Formula & Symmetry & Case & Theory & Average volume per atom [Å³/atom] \\
\hline
SnIBr$_{2}$ & No. 12 & (001) biaxial strain, ε = -1% & DFT (LDA) & 35.3 \\
Sc$_{2}$Na$_{2}$As$_{2}$O & No. 139 & +1.2% uniaxial strain parallel to [001] & SevenNet-l3i5 (machine-learned potential) & 20.3 \\